Computed values

r2SCAN with HSE06 band edges gives F replacing S in Y2S3 [Pnma, #62] (4c site (0.27, 0.25, 0.19), most favorable growth conditions for this defect) a defect formation enthalpy with the Fermi energy at midgap of -0.43 eV.
r2SCAN with HSE06 band edges gives H at an interstitial site in Bi2O6Se [Ccce, #68] (assuming phase equilibrium with the bulk decomposition products) a defect formation enthalpy with the Fermi energy at midgap of 0.76 eV.
r2SCAN+rVV10 with HSE06 band edges predicts that Br on Se's site in SrCa2Se3 [P-3m1] (site 1b at 0 0 0.5, in the growth that favours it most) has a defect formation enthalpy with the Fermi energy at midgap of -1.21 eV.
r2SCAN with HSE06 band edges predicts that C replacing As in FeAs4 [C2221, #20] (8c site (0.22, 0.48, 0.7), most favorable growth conditions for this defect) has a defect formation enthalpy with the Fermi energy at midgap of 2.96 eV.
r2SCAN with HSE06 band edges gives Al replacing Si in Mg2Si2AsP3 [C2, #5] (Δμ at the growth limit of lowest defect ΔHf) a defect formation enthalpy with the Fermi energy at midgap of 0.73 eV.
r2SCAN with HSE06 band edges gives O replacing Se in CoBiSe [P213, #198] (Δμ at the growth limit of lowest defect ΔHf) a defect formation enthalpy with the Fermi energy at midgap of 1.98 eV.
r2SCAN with HSE06 band edges gives Sn on In's site in Cu2InGaO4 [P-3m1] (in the growth that favours it most) a defect formation enthalpy with the Fermi energy at midgap of 0.47 eV.
r2SCAN with HSE06 band edges predicts that P on Si's site in orthorhombic ZnSiN2 [Pna21] (in the growth that favours it most) has a defect formation enthalpy with the Fermi energy at midgap of 0.26 eV.
r2SCAN with HSE06 band edges predicts that N on the Al site in Al3GaN4 [Cm, #8] (2a position (0.5, 0, 0.5), optimal growth conditions for forming this defect) (remark: further charges may be stable) has a defect formation enthalpy with the Fermi energy at midgap of 9.13 eV.
r2SCAN+rVV10 with HSE06 band edges predicts that Se replacing Te in InGeTe3 [P-31m, #162] (Δμ at the growth limit of lowest defect ΔHf) has a defect formation enthalpy with the Fermi energy at midgap of 0.07 eV.
r2SCAN with HSE06 band edges predicts that F replacing O in Ti3Mg2O8 [P63mc, #186] (6c site (0.16, 0.84, 0.27), most favorable growth conditions for this defect) (remark: further charges may be stable) has a defect formation enthalpy with the Fermi energy at midgap of -1.37 eV.
r2SCAN with HSE06 band edges predicts that Al replacing Si in MgCu2SiSeS3 [Cm, #8] (Δμ at the growth limit of lowest defect ΔHf) has a defect formation enthalpy with the Fermi energy at midgap of -0.03 eV.